Computed values

r2SCAN+rVV10 predicts that Hg$_2$In$_4$O$_2$SeS$_4$Cl$_2$ (Pm, no. 6) has a formation energy of -0.97 eV per atom.
DFT-HSE06 gives InSb$_3$O$_6$ (I$\bar{4}$2m, no. 121) a calculated band gap of 3.13 eV.
DFT-HSE06 predicts that InGe$_2$Te (P$\bar{3}$m1, no. 164) (carriers: both) has an electron mass in HSE06, in the lightest direction of 0.07 mₑ, an electron mass in HSE06, in the heaviest direction of 1.58 mₑ, an assured density-of-states mass of the electrons in HSE06 of 0.14 mₑ, a complexity factor of the electrons in HSE06 of 1.6, an assured complexity factor of the electrons in HSE06 of 1.6 and a least vertical distance from the electrons' band to the next, near its edge, in HSE06 of 0.06 eV.
Boltzmann equation in PET-MAD, on a structure that the potential relaxed and DFT didn't predicts that Sc$_3$AsSe$_3$ (I4$_1$32, no. 214) (temperature: 300) has a share of the lattice thermal conductivity that is tunnelling between modes at 300 K by the Boltzmann equation in a learned potential of 8.78 %, a share of the heat-carrying phonons' scattering that is by four-phonon collisions at 300 K by the Boltzmann equation in a learned potential of 4.6 %, a free path beyond which half of the heat is carried at 300 K by the Boltzmann equation in a learned potential of 69.6 nm, a lattice thermal conductivity along a at 300 K by the Boltzmann equation in a learned potential of 5.16 W/(m K), a lattice thermal conductivity along b at 300 K by the Boltzmann equation in a learned potential of 5.16 W/(m K) and a lattice thermal conductivity along c at 300 K by the Boltzmann equation in a learned potential of 5.16 W/(m K).
r2SCAN+D4 gives Cu$_3$AuAs (P4/nmm, no. 129) a volume of 14.3 Å³ per atom.
DFT-r2SCAN predicts that hexagonal InGaO$_3$ (P6$_3$/mmc, no. 194) has a bulk modulus of 198 GPa.
r2SCAN, from the Fermi surface gives CaCu$_4$P$_2$ (P4$_2$/mnm, no. 136) a mean plasma frequency of 3.03 eV.
DFT-r2SCAN gives the (01$\bar{1}$2) face of trimagnesium dinitride (Mg$_3$N$_2$) (R3m, no. 160) (remark: may be polar) a surface energy of 1.41 J/m².
r2SCAN+rVV10 gives KMoSbO$_5$ (P2$_1$/c, no. 14) a formation energy of -2.01 eV per atom.
DFT-r2SCAN predicts that PaNbO$_5$ (Pnma, no. 62) has a density of 6.75 g/cm³, an energy above competing phases of 8 meV/atom and a cohesive energy of 7.24 eV/atom.
DFT-HSE06 gives KCN$_3$ (P1, no. 1) (remark: without LO-TO splitting) a highest zone-center phonon of 2224 cm⁻¹.
SCAN predicts that W$_2$RuB$_{12}$ (Immm, no. 71) has a density of 7.87 g/cm³ and a states at Fermi level of 0.12 per eV per atom.